Computed values

## Sc3PtGa2Al3 (P-62m, No. 189), (10-10) slab, film 5.8 angstroms in thickness
MACE-MPA-0 (machine-learned potential) results
surface energy: 1.42 J/m2

## ZnInNO (Pca21, No. 29), (100) slab, film 11.7 angstroms in thickness
r²SCAN+D3(BJ)-ATM results
surface energy: 1.38 J/m2

## RuPdGa2 (P4/mmm), (110) surface, 8.6 Å film
PET-MAD-S 1.6 (machine-learned potential) results
surface energy: 1.53 J/m2

## PdAg2GaF6 (P-1, No. 2), (110) slab, film 6.5 angstroms in thickness
r²SCAN results
surface energy: 0.52 J/m2